Simulation summary

Within r²SCAN, MnIrPt6 in I4/mmm, #139 ((001)-plane biaxial strain: +2.4%) is found to have a volume of 15.3 Å³/atom. Pd2SSe in P-4m2 was studied in LAK, where its density of states within about 0.2 eV of the Fermi level equals 0.195 states/eV per atom and its mean Fermi velocity equals 1.833 10⁵ m/s. Within PET-OMat-S (machine-learned potential), TaAuCu in P4/nmm, #129 (remark: without LO-TO splitting) is found to have a top optical phonon of 205 cm-1. Within PET-OMat-S (machine-learned potential), CaPt5 in P6/mmm, #191 is found to have a volume of 18.6 Å³/atom. La4PtZn2Pd in Pmm2, #25 was studied in r²SCAN, where its density equals 7.728 g/cm³, its mean distance to the nearest neighbour equals 2.958 Å, its lattice constant a equals 4.036 Å, its lattice constant b equals 4.596 Å, its lattice constant c equals 11.45 Å and its mean distance from the Zn site to its 9 nearest neighbours equals 3.085 Å. Pb4MgSeTe4 in I4/mmm, #139 was studied in HSE, where its computed smallest direct gap equals 1.381 eV and its median energy of the optical transitions equals 2.648 eV. Within GGA-PBEsol, CaIn2CdCl6 in R3, #146 is found to have a lattice constant a of 7.351 Å, a lattice constant c of 17.86 Å, a density of 3.546 g/cm³ and a mean distance to the nearest neighbour of 2.726 Å. Within rev-vdW-DF2, ScCl3 in Pmmn (on the lattice of YCl3) is found to have an onset of strong absorption (10 per μm) of 3.490 eV, a reflectance at 589 nm of 13.55 %, a refractive index at 589 nm of 2.165, an extinction coefficient at 589 nm of 0.000, a refractive index at 193 nm of 1.457 and an extinction coefficient at 193 nm of 1.097.